Crystal & Space group & System & experiment & Theory & Result \\
\hline
orthorhombic ordered VSn0.5Ge0.5 & Pmmm & - & - & GGA-PBE & density of states within about 0.2 eV of the Fermi energy 0.825 states/eV per atom; mean Fermi velocity ⟨vF⟩ 3.530 10⁵ m/s \\
HgCd3S2Se2 & P3m1 & +3% biaxial strain in the (0001) plane, other dimensions held & - & HSE06@PBE & calculated minimum vertical band gap 1.028 eV \\
orthorhombic ordered Si0.5Ge0.5 & Pmma & +0.5% biaxial strain in the (001) plane & - & Tersoff (force field) & energy relative to the unstrained structure 0.497 meV per atom; avg. in-plane stress (+ = tension) 0.746 GPa \\
PdMnO3 & Pmma & - & - & PBE+U & cell length a 7.205 Å; length of lattice vector b 3.189 Å; cell length c 5.050 Å \\
zinc-blende silicon carbide & - & - & band gap = 2.2 eV (3C, 298 K) & PBE+D3(BJ) & calculated bandgap 1.58 eV \\
trigonal WNbAl10 & P312 & -1% uniaxial strain along [0001] & - & GGA-PBEsol & mean ε_trans 0.236 % \\
hexagonal CoGe (cobalt monogermanide) & P63/mmc & - & - & LDA & volume 15.5 Å3/atom \\
orthorhombic ordered YSc0.5In0.5N2 & Cccm & - & - & GGA-PBE & volume 13.6 Å3/atom \\